With hybrid DFT (HSE06), we obtain for molybdenum substituting for aluminum (Mo$_\text{Al}$) in alpha-Al$_2$O$_3$ (space group R$\bar{3}$c) (charge +2, spin 1/2, about C1 symmetry, nucleus: Mo with 6 O at 1.81 to 2.02 Å, part of the defect and with the most spin) (remark: transition-metal guests' couplings missed their lab check; the orbital term is left out, and may be large) a ⁹⁵Mo HFC tensor principal component closest to zero of 48.2 MHz, a principal value of A(⁹⁵Mo) second largest in magnitude of 58.6 MHz, a principal value of A(⁹⁵Mo) largest in magnitude of 162 MHz and a core-polarization contribution to the isotropic ⁹⁵Mo hyperfine constant of 19.1 MHz.
Calculations on molybdenum substituting for gallium (Mo$_\text{Ga}$) in α-GaN (charge +1, spin 1, about C3v symmetry, nucleus: Mo with 4 N at 1.97 to 2.02 Å, part of the defect and with the most spin) with hybrid DFT (HSE06) (remark: transition-metal guests' couplings missed their lab check; the orbital term is left out, and may be large) yield a ⁹⁵Mo HFC tensor principal component closest to zero of 60.4 MHz, a principal value of A(⁹⁵Mo) second largest in magnitude of 73.4 MHz, a principal value of A(⁹⁵Mo) largest in magnitude of 73.4 MHz and a core-polarization contribution to the isotropic ⁹⁵Mo hyperfine constant of 16.3 MHz.
Calculations on molybdenum substituting for tin (Mo$_\text{Sn}$) in rutile SnO$_2$ (space group P4$_2$/mnm) (charge 0, spin 1, about C2h symmetry, nucleus: Mo with 6 O at 2.01 to 2.06 Å, part of the defect and with the most spin) with hybrid DFT (HSE06) (remark: transition-metal guests' couplings missed their lab check; the orbital term is left out, and may be large) yield a ⁹⁵Mo HFC tensor principal component closest to zero of 49.5 MHz, a principal value of A(⁹⁵Mo) second largest in magnitude of 92.1 MHz, a principal value of A(⁹⁵Mo) largest in magnitude of 93.4 MHz and a core-polarization contribution to the isotropic ⁹⁵Mo hyperfine constant of 18.1 MHz.